{"formula": "Cs2La(N3)Te2", "sg": "P-3m1", "xc": "r2SCAN meta-GGA", "magnetization M [Bohr magnetons per atom]": 0.00}